Simulation summary

According to r2SCAN+rVV10, initially bare α-quartz SiO2(0001), closed by siloxane bridges, after replacing 3.5 O per nm² by 2 Cl each (1.44 nm² cell) (remark: a rebuilt layer, which a real surface needn't reach) has a vacuum level offset between the modified and unmodified surfaces (modified minus unmodified), referenced to the bulk-like region of the slab of -0.02 eV.
At the HSE06//r2SCAN+rVV10 level, initially clean monoclinic WO3(001) with 2.8 × 10¹⁴ O atoms per cm² replaced, each by 2 Cl atoms (1.08 nm² cell) shows a vacuum level offset between the modified and unmodified surfaces (modified minus unmodified), referenced to the bulk-like region of the slab of 0.43 eV.
According to r2SCAN+rVV10, GaN(10-10), with one F on each top Ga and one H on each top N, after replacing 6.1 N per nm² by 3 F each (0.99 nm² cell) has a vacuum level offset between the modified and unmodified surfaces (modified minus unmodified), referenced to the bulk-like region of the slab of 0.34 eV.
At the rev-vdW-DF2//r2SCAN+rVV10 level, Si(111):OH (1 ML OH on the top Si atoms) after substitution of 2.6 OH nm⁻² by Cl (1.15 nm² cell) (remark: r2SCAN+rVV10 missed its lab check on level shifts) shows a vacuum level offset between the modified and unmodified surfaces (modified minus unmodified), referenced to the bulk-like region of the slab of 0.64 eV.
At the HSE06//r2SCAN+rVV10 level, initially unpassivated 4H-SiC(11-20) with 14.9 nm⁻² adsorbed O (1.07 nm² cell) (remark: a lower structure may exist; a rebuilt layer, which a real surface needn't reach; r2SCAN+rVV10 missed its lab check on level shifts) shows a vacuum level offset between the modified and unmodified surfaces (modified minus unmodified), referenced to the bulk-like region of the slab of 0.98 eV.
According to HSE06//r2SCAN+rVV10, Ge(111), with one Cl on each top Ge atom, after adsorbing 1.6 Cl per nm² (1.25 nm² cell) (remark: a rebuilt layer, which a real surface needn't reach; r2SCAN+rVV10 missed its lab check on level shifts) has a vacuum level offset between the modified and unmodified surfaces (modified minus unmodified), referenced to the bulk-like region of the slab of 0.18 eV.
According to RPBE//r2SCAN+rVV10, initially bare rutile TiO2(110), after replacing 7.8 O per nm² by S (1.15 nm² cell) (remark: sensitive to the slab's thickness) has a vacuum level offset between the modified and unmodified surfaces (modified minus unmodified), referenced to the bulk-like region of the slab of 0.63 eV.
At the RPBE//r2SCAN+rVV10 level, a rearranged form of bare monoclinic ZrO2(001), after replacing 11.2 O per nm² by 2 F each (1.07 nm² cell) (remark: a rebuilt layer, which a real surface needn't reach) shows a vacuum level offset between the modified and unmodified surfaces (modified minus unmodified), referenced to the bulk-like region of the slab of -0.17 eV.